Relaxed structures from a DFT study of Si on Ga's site at the As core of the Lomer edge dislocation in GaAs (F-43m)

They can include metastable forms and reference structures, such as a clean host or a free molecule. Learned potentials proposed many of the starting structures, and made any amorphous part.

The defect in the dipole's cell (As280Ga279Si, charge -1), relaxed in r2SCAN:
560
Lattice="19.9079 -20.1493 -2.0116 19.9108 20.1493 1.9971 0 0 16.0337" pbc="T T T"
Ga 19.976 -17.983 -0.01
As 22.07 -16.552 -0.008
As 18.173 -16.41 0.025
Ga 24.437 -12.282 -0.008
Ga 20.459 -12.224 -0.003
Ga 16.55 -12.14 -0.005
Ga 12.634 -11.982 -0.007
As 26.512 -10.889 -0.01
As 22.468 -10.795 -0.007
As 10.617 -10.676 -0.005
As 14.64 -10.678 -0.005
As 18.535 -10.748 -0.006
Ga 8.626 -6.675 -0.003
Ga 12.592 -6.674 -0.005
Ga 16.493 -6.563 -0.006
Ga 20.365 -6.474 -0.008
Ga 24.378 -6.468 -0.009
Ga 28.468 -6.391 -0.011
Ga 32.545 -6.374 -0.012
As 10.608 -5.363 -0.004
As 6.72 -5.224 -0.003
As 14.498 -5.224 -0.005
As 18.35 -5.036 -0.007
As 22.314 -5.027 -0.008
As 26.351 -4.981 -0.009
As 34.663 -4.973 -0.012
As 30.487 -4.861 -0.011
Ga 9.396 -1.239 -0.004
Ga 11.829 -1.239 -0.004
Ga 5.553 -0.82 -0.001
Ga 15.674 -0.821 -0.007
Si 33.295 -0.788 -0.011
Ga 1.544 -0.723 0
Ga 19.688 -0.741 -0.007
Ga 23.726 -0.702 -0.009
Ga 27.802 -0.638 -0.01
Ga 37.293 -0.609 -0.014
As 19.547 -19.394 1.988
Ga 22.268 -15.132 1.999
Ga 18.343 -15.04 2.028
As 24.355 -13.733 1.997
As 20.367 -13.628 2.013
As 16.483 -13.513 2.002
Ga 18.53 -9.356 1.999
Ga 22.46 -9.356 1.999
Ga 26.499 -9.401 1.995
Ga 30.518 -9.407 1.994
Ga 10.613 -9.334 1.999
Ga 14.624 -9.333 1.998
As 8.603 -8.019 2
As 12.62 -8.016 1.999
As 16.575 -7.931 1.999
As 20.469 -7.896 1.997
As 24.467 -7.925 1.997
As 28.5 -7.89 1.995
Ga 10.607 -4.03 2
Ga 6.834 -3.862 2.001
Ga 14.38 -3.862 1.999
Ga 18.153 -3.623 1.997
Ga 22.121 -3.596 1.995
Ga 26.204 -3.527 1.996
Ga 34.773 -3.496 1.977
Ga 30.46 -3.401 2.036
As 8.783 -2.513 1.999
As 12.432 -2.514 2.001
As 5.109 -2.214 2.001
As 16.104 -2.213 1.998
As 20.041 -2.147 1.996
As 24.046 -2.121 1.996
As 32.688 -2.058 1.957
As 36.948 -2.089 1.968
As 28.191 -2.034 1.996
Ga 8.189 1.91 2.002
Ga 13.049 1.911 1.999
Ga 4.07 2.106 2.004
Ga 17.181 2.099 1.997
Ga 21.198 2.146 1.996
Ga 25.139 2.204 1.994
Ga 36.078 2.307 1.972
Ga 32.326 2.605 1.961
Ga 28.824 2.651 1.975
As 10.621 3.106 2.001
As 6.254 3.472 2.003
As 14.994 3.466 1.999
As 19.101 3.583 1.997
As 23.076 3.637 1.997
As 26.799 3.914 1.989
As 34.317 3.926 1.996
As 30.585 4.22 1.969
Ga 8.603 7.716 2.002
Ga 12.633 7.717 2
Ga 16.709 7.865 1.998
Ga 20.701 7.901 1.997
Ga 24.6 8.003 1.994
Ga 28.519 8.158 1.991
As 10.616 9.238 2.001
As 14.629 9.263 1.999
As 18.686 9.338 1.998
As 22.612 9.394 1.995
As 26.51 9.461 1.994
Ga 24.636 13.586 1.995
Ga 16.744 13.692 1.999
Ga 20.758 13.682 1.997
As 18.805 15.13 1.998
As 22.776 15.112 1.996
As 35.44 0.858 3.947
Ga 19.942 -18 3.996
As 22.04 -16.562 3.998
As 18.074 -16.499 3.997
Ga 24.434 -12.282 4.001
Ga 20.458 -12.224 4.015
Ga 16.544 -12.136 4.002
Ga 12.628 -11.982 4.002
As 26.511 -10.889 4
As 22.467 -10.794 4.007
As 10.614 -10.676 4.003
As 14.634 -10.677 4.003
As 18.533 -10.748 4.004
Ga 8.626 -6.677 4.005
Ga 12.591 -6.675 4.003
Ga 16.492 -6.562 4.003
Ga 20.364 -6.472 4.001
Ga 24.378 -6.466 4.001
Ga 28.454 -6.416 4.016
Ga 32.561 -6.392 4.002
As 10.608 -5.363 4.004
As 6.72 -5.225 4.005
As 14.497 -5.223 4.003
As 18.35 -5.035 4.001
As 22.315 -5.026 4
As 26.354 -4.984 4
As 34.664 -4.967 3.986
As 30.486 -4.913 4.02
Ga 9.392 -1.239 4.004
Ga 11.827 -1.238 4.004
Ga 5.544 -0.822 4.005
Ga 15.674 -0.821 4.002
Ga 1.527 -0.737 4.002
Ga 19.69 -0.741 4.001
Ga 23.728 -0.7 3.999
Ga 37.3 -0.688 3.982
Ga 27.816 -0.628 3.998
Ga 33.224 -0.627 3.956
As 7.745 0.528 4.005
As 13.478 0.529 4.003
As 3.672 0.698 4.005
As 17.552 0.695 4.001
As 21.586 0.744 4.001
As 25.622 0.815 4.001
As 29.293 1.331 3.995
As 31.781 1.34 4.001
Ga 10.62 4.632 4.005
Ga 6.409 4.913 4.008
Ga 14.832 4.909 4.003
Ga 18.887 5.007 4.001
Ga 22.854 5.052 4
Ga 26.692 5.291 3.992
Ga 34.377 5.305 3.988
Ga 30.551 5.539 3.972
As 8.587 6.212 4.006
As 12.654 6.211 4.004
As 16.797 6.411 4.002
As 20.816 6.477 4.001
As 24.676 6.622 3.996
As 28.539 6.81 3.987
As 32.539 6.835 3.995
Ga 14.633 10.757 4.002
Ga 18.679 10.788 4.001
Ga 22.606 10.79 3.999
Ga 26.514 10.81 3.997
As 16.667 12.225 4.001
As 24.562 12.213 3.998
As 12.619 12.269 4.003
As 20.664 12.252 4
Ga 22.962 16.529 4
Ga 18.97 16.578 3.994
As 21.075 18.009 3.995
As 19.544 -19.399 6.005
Ga 18.292 -15.094 6.005
Ga 22.253 -15.141 6.003
As 20.33 -13.664 6.004
As 24.342 -13.741 6.001
As 16.478 -13.513 6.006
Ga 18.527 -9.353 6.006
Ga 26.495 -9.409 6.01
Ga 10.61 -9.335 6.008
Ga 14.621 -9.331 6.007
Ga 22.464 -9.349 6.005
As 8.602 -8.019 6.009
As 12.617 -8.016 6.007
As 16.572 -7.93 6.007
As 20.469 -7.894 6.005
As 24.471 -7.922 6.005
As 28.498 -7.902 6.015
Ga 10.61 -4.03 6.008
Ga 6.837 -3.864 6.009
Ga 14.382 -3.862 6.008
Ga 18.157 -3.623 6.005
Ga 22.13 -3.595 6.004
Ga 26.223 -3.525 6.001
Ga 34.819 -3.521 5.995
Ga 30.523 -3.384 5.993
As 8.785 -2.513 6.008
As 12.434 -2.513 6.009
As 5.113 -2.215 6.01
As 16.106 -2.213 6.006
As 20.047 -2.147 6.005
As 24.059 -2.119 6.004
As 36.978 -2.109 5.993
As 28.224 -2.03 6.001
As 32.821 -2.025 5.981
Ga 8.177 1.908 6.009
Ga 13.047 1.91 6.007
Ga 4.047 2.099 6.01
Ga 17.179 2.098 6.005
Ga 21.193 2.145 6.005
Ga 25.131 2.202 6.005
Ga 35.922 2.201 5.98
Ga 28.8 2.67 5.998
Ga 32.271 2.677 6.006
As 10.615 3.104 6.008
As 6.237 3.467 6.009
As 14.992 3.465 6.007
As 19.098 3.583 6.006
As 23.07 3.636 6.005
As 26.777 3.925 6.002
As 34.288 3.937 5.998
As 30.532 4.269 5.998
Ga 8.601 7.716 6.011
Ga 12.634 7.716 6.009
Ga 16.709 7.866 6.006
Ga 20.7 7.902 6.005
Ga 24.599 8.001 6.001
Ga 28.52 8.152 5.992
As 10.616 9.237 6.01
As 14.629 9.264 6.007
As 18.685 9.339 6.006
As 22.612 9.393 6.003
As 26.512 9.457 5.998
Ga 24.637 13.583 6.003
Ga 16.744 13.695 6
Ga 20.757 13.682 6.002
As 18.806 15.134 5.998
As 22.778 15.111 6.004
Ga 19.942 -18 8.013
As 22.04 -16.562 8.008
As 18.074 -16.499 8.013
Ga 24.428 -12.29 8.004
Ga 20.456 -12.226 7.995
Ga 16.544 -12.136 8.01
Ga 12.628 -11.982 8.013
As 26.504 -10.903 8.005
As 22.465 -10.797 8.001
As 10.613 -10.676 8.013
As 14.633 -10.677 8.01
As 18.532 -10.748 8.007
Ga 8.627 -6.677 8.014
Ga 12.593 -6.675 8.012
Ga 16.494 -6.561 8.011
Ga 20.367 -6.472 8.008
Ga 24.382 -6.465 8.008
Ga 28.467 -6.389 8.006
Ga 32.577 -6.383 8.005
As 10.609 -5.363 8.013
As 6.722 -5.225 8.014
As 14.498 -5.223 8.012
As 18.352 -5.035 8.009
As 22.319 -5.026 8.008
As 26.359 -4.976 8.008
As 34.685 -4.973 8.004
As 30.522 -4.861 8.006
Ga 9.392 -1.238 8.012
Ga 11.827 -1.238 8.013
Ga 5.543 -0.822 8.015
Ga 15.675 -0.821 8.01
Ga 1.528 -0.739 8.016
Ga 19.691 -0.742 8.01
Ga 23.731 -0.701 8.008
Ga 37.31 -0.696 8.003
Ga 27.826 -0.629 8.007
Ga 33.239 -0.634 8.005
As 7.743 0.528 8.014
As 13.478 0.529 8.011
As 3.669 0.696 8.016
As 17.553 0.695 8.009
As 21.587 0.744 8.009
As 25.626 0.814 8.009
As 35.425 0.83 8.003
As 29.288 1.337 8.007
As 31.775 1.334 8.005
Ga 10.616 4.63 8.012
Ga 6.4 4.908 8.014
Ga 14.831 4.908 8.011
Ga 18.885 5.008 8.01
Ga 22.851 5.053 8.009
Ga 26.684 5.298 8.007
Ga 34.378 5.305 8.004
Ga 30.531 5.569 8.006
As 8.581 6.207 8.012
As 12.652 6.209 8.011
As 16.795 6.411 8.01
As 20.813 6.478 8.01
As 24.669 6.626 8.008
As 28.521 6.829 8.006
As 32.537 6.834 8.005
Ga 10.614 10.739 8.016
Ga 14.64 10.752 8.014
Ga 18.68 10.789 8.009
Ga 22.607 10.79 8.007
Ga 26.518 10.802 8.007
As 16.669 12.228 8.007
As 24.566 12.208 8.007
As 12.628 12.263 8.017
As 20.666 12.253 8.007
Ga 22.971 16.526 8.008
Ga 18.997 16.561 8.007
As 21.084 18.005 8.006
As 19.546 -19.394 10.021
Ga 22.267 -15.134 10.009
Ga 18.341 -15.041 9.983
As 24.353 -13.736 10.01
As 20.365 -13.63 9.997
As 16.483 -13.513 10.011
Ga 18.53 -9.357 10.012
Ga 22.459 -9.357 10.008
Ga 26.494 -9.41 10.001
Ga 10.613 -9.334 10.018
Ga 14.624 -9.333 10.015
As 8.603 -8.019 10.018
As 12.62 -8.016 10.016
As 16.575 -7.931 10.014
As 20.47 -7.896 10.012
As 24.467 -7.928 10.009
As 28.496 -7.903 9.996
Ga 10.61 -4.03 10.017
Ga 6.837 -3.863 10.018
Ga 14.382 -3.862 10.016
Ga 18.157 -3.623 10.014
Ga 22.13 -3.595 10.013
Ga 26.223 -3.525 10.014
Ga 34.819 -3.521 10.014
Ga 30.523 -3.384 10.019
As 8.785 -2.513 10.017
As 12.434 -2.513 10.017
As 5.113 -2.215 10.02
As 16.107 -2.213 10.014
As 20.047 -2.147 10.014
As 24.059 -2.119 10.013
As 36.978 -2.109 10.013
As 28.224 -2.03 10.013
As 32.822 -2.025 10.029
Ga 8.177 1.908 10.019
Ga 13.047 1.91 10.015
Ga 4.047 2.099 10.021
Ga 17.179 2.098 10.014
Ga 21.193 2.145 10.013
Ga 25.131 2.202 10.013
Ga 35.922 2.201 10.025
Ga 28.8 2.67 10.016
Ga 32.271 2.677 10.003
As 10.615 3.104 10.017
As 6.237 3.467 10.018
As 14.992 3.465 10.015
As 19.098 3.584 10.014
As 23.07 3.636 10.013
As 26.777 3.925 10.013
As 34.288 3.937 10.01
As 30.532 4.269 10.013
Ga 8.601 7.711 10.017
Ga 12.635 7.713 10.016
Ga 16.711 7.864 10.015
Ga 20.7 7.904 10.014
Ga 24.599 8.002 10.015
Ga 28.52 8.152 10.021
As 10.617 9.232 10.017
As 14.632 9.259 10.016
As 18.685 9.342 10.015
As 22.611 9.395 10.014
As 26.511 9.458 10.016
Ga 24.64 13.582 10.011
Ga 16.756 13.685 10.016
Ga 20.764 13.678 10.014
As 18.815 15.128 10.014
As 22.781 15.111 10.012
Ga 19.976 -17.984 12.018
As 22.069 -16.553 12.015
As 18.173 -16.411 11.986
Ga 24.437 -12.282 12.013
Ga 20.459 -12.225 12.012
Ga 16.55 -12.14 12.018
Ga 12.634 -11.982 12.022
As 26.513 -10.889 12.013
As 22.468 -10.795 12.014
As 10.617 -10.677 12.022
As 14.64 -10.678 12.019
As 18.535 -10.748 12.017
Ga 8.626 -6.676 12.022
Ga 12.593 -6.674 12.02
Ga 16.494 -6.563 12.019
Ga 20.365 -6.474 12.016
Ga 24.377 -6.469 12.013
Ga 28.453 -6.417 11.995
Ga 32.561 -6.392 12.008
As 10.609 -5.363 12.021
As 6.72 -5.225 12.022
As 14.499 -5.224 12.02
As 18.351 -5.036 12.018
As 22.315 -5.027 12.017
As 26.353 -4.985 12.014
As 34.664 -4.967 12.023
As 30.485 -4.915 11.991
Ga 9.392 -1.239 12.021
Ga 11.827 -1.238 12.022
Ga 5.544 -0.822 12.025
Ga 15.674 -0.821 12.019
Ga 1.527 -0.737 12.03
Ga 19.69 -0.742 12.018
Ga 23.728 -0.7 12.017
Ga 37.3 -0.689 12.024
Ga 27.816 -0.629 12.016
As 7.745 0.529 12.024
As 13.478 0.529 12.02
As 3.672 0.698 12.028
As 17.552 0.695 12.018
As 21.586 0.744 12.017
As 25.622 0.815 12.017
As 29.293 1.33 12.018
As 31.781 1.34 12.009
Ga 10.62 4.63 12.021
Ga 6.408 4.911 12.021
Ga 14.833 4.908 12.02
Ga 18.887 5.007 12.019
Ga 22.854 5.053 12.017
Ga 26.692 5.292 12.022
Ga 34.377 5.305 12.02
Ga 30.551 5.539 12.039
As 8.587 6.209 12.021
As 12.655 6.21 12.021
As 16.798 6.41 12.02
As 20.815 6.478 12.017
As 24.675 6.622 12.019
As 28.539 6.811 12.026
As 32.539 6.835 12.015
Ga 10.614 10.738 12.018
Ga 14.639 10.752 12.018
Ga 18.679 10.789 12.021
Ga 22.606 10.791 12.018
Ga 26.514 10.81 12.017
As 16.669 12.227 12.024
As 24.562 12.213 12.017
As 12.627 12.263 12.017
As 20.664 12.254 12.02
Ga 22.971 16.526 12.018
Ga 18.997 16.561 12.022
As 21.084 18.005 12.02
Ga 33.224 -0.627 12.054
As 35.44 0.858 12.059
As 19.574 -19.38 14.021
Ga 22.274 -15.131 14.02
Ga 18.34 -15.045 14.022
As 24.359 -13.731 14.019
As 20.366 -13.633 14.022
As 16.485 -13.513 14.023
Ga 18.531 -9.357 14.022
Ga 22.461 -9.356 14.02
Ga 26.5 -9.401 14.019
Ga 30.518 -9.407 14.018
Ga 10.613 -9.333 14.025
Ga 14.626 -9.334 14.023
As 8.603 -8.018 14.026
As 12.622 -8.017 14.024
As 16.576 -7.931 14.023
As 20.47 -7.896 14.021
As 24.468 -7.925 14.019
As 28.501 -7.89 14.017
Ga 10.607 -4.03 14.025
Ga 6.834 -3.862 14.026
Ga 14.381 -3.863 14.024
Ga 18.154 -3.624 14.022
Ga 22.121 -3.597 14.021
Ga 26.204 -3.527 14.018
Ga 34.772 -3.496 14.032
Ga 30.46 -3.402 13.975
As 8.783 -2.512 14.025
As 12.433 -2.514 14.025
As 5.109 -2.214 14.029
As 16.104 -2.213 14.023
As 20.041 -2.147 14.022
As 24.047 -2.121 14.02
As 36.947 -2.089 14.038
As 28.191 -2.035 14.018
Ga 8.189 1.909 14.027
Ga 13.05 1.91 14.024
Ga 4.07 2.105 14.029
Ga 17.182 2.099 14.022
Ga 21.198 2.146 14.022
Ga 25.139 2.205 14.022
Ga 36.078 2.306 14.034
Ga 32.326 2.606 14.047
Ga 28.825 2.651 14.039
As 10.621 3.105 14.025
As 6.254 3.471 14.026
As 14.995 3.465 14.024
As 19.102 3.583 14.023
As 23.076 3.637 14.021
As 26.8 3.914 14.025
As 34.317 3.926 14.013
As 30.585 4.22 14.042
Ga 8.603 7.716 14.025
Ga 12.635 7.716 14.024
Ga 16.71 7.866 14.024
Ga 20.701 7.901 14.022
Ga 24.6 8.003 14.021
Ga 28.519 8.158 14.022
As 10.617 9.237 14.025
As 14.63 9.264 14.025
As 18.686 9.339 14.024
As 22.612 9.394 14.022
As 26.51 9.461 14.021
Ga 24.636 13.585 14.021
Ga 16.743 13.695 14.031
Ga 20.757 13.683 14.026
As 18.805 15.135 14.03
As 22.777 15.112 14.023
As 32.687 -2.058 14.053
As 7.753 0.53 16.031
As 13.478 0.529 16.028
As 3.69 0.705 16.033
As 17.552 0.695 16.026
As 21.585 0.744 16.026
As 25.619 0.815 16.025
As 35.554 1.04 16.02
As 31.85 1.168 16.021
As 29.32 1.283 16.024
Ga 10.621 4.632 16.029
Ga 6.412 4.913 16.031
Ga 14.834 4.909 16.028
Ga 18.888 5.007 16.027
Ga 22.856 5.052 16.026
Ga 26.692 5.294 16.024
Ga 34.385 5.295 16.021
Ga 30.548 5.555 16.022
As 8.589 6.213 16.03
As 12.655 6.211 16.029
As 16.797 6.411 16.028
As 20.817 6.476 16.026
As 24.676 6.623 16.024
As 28.535 6.817 16.023
As 32.548 6.832 16.021
Ga 14.633 10.757 16.03
Ga 18.679 10.788 16.028
Ga 22.606 10.791 16.025
Ga 26.515 10.81 16.024
As 16.667 12.225 16.03
As 24.562 12.213 16.024
As 12.619 12.269 16.031
As 20.664 12.253 16.027
Ga 22.962 16.53 16.027
Ga 18.97 16.578 16.035
As 21.074 18.009 16.032
